DFT results

Crystal, Case, Method, Remark, Initial-state Zn 1s core-level binding energy shift relative to the Zn average in the defect-free film [eV], Change in the atom's initial-state Zn 1s binding energy on introducing the defect [eV]
amorphous form of InGaZnO4, "Zn atom (bonded to 4 O; 3.22 Å from the defect) at interstitial H (charge -1; as H on metal; nearest metals Zn at 1.6 Å, Ga at 1.7 Å, Zn at 3.0 Å, Zn at 3.2 Å and Ga at 3.3 Å)", r2SCAN meta-GGA, "not checked against measurements; a learned potential made the glass; usually not the lowest form at this charge; without the cell's charged background, about 0.2 eV higher per unit of positive charge; with the core hole its sign may differ", -0.25, 0.00